{"formula": "OH-terminated m-HfO₂(-111) (terminal OH: 2.3 nm⁻², bridging OH: 2.3 nm⁻²)", "case": "C atom (bonded to 3 H and C; 1.6 Å above the adsorbate-free surface's top heavy atom) of intact adsorbed Hf(NEt2)4, areal coverage of 0.57 per square nanometer", "xc": "r2SCAN+rVV10", "remark": "at best metastable, as a reacted form is lower", "shortest bond length C-H [Å]": 1.09, "longest bond length C-H [Å]": 1.10, "bond length C-C [Å]": 1.53}
{"formula": "bare a-Al₂O₃", "case": "C atom (bonded to 3 H and Al; one of 2 alike) of intact adsorbed AlMe3, areal coverage of 0.90 per square nanometer", "xc": "r2SCAN+rVV10", "remark": "one small patch, and a learned potential made the glass; at best metastable, as a reacted form is lower", "shortest bond length C-H [Å]": 1.09, "longest bond length C-H [Å]": 1.10, "bond length C-Al [Å]": 1.95, "height above the adsorbate-free surface's top heavy atom [Å]": 2.5}